Computed values

strontium yttrium oxide (SrY₂O₄) (No. 227) / OFR2 / formation energy per atom -3.44 eV atom⁻¹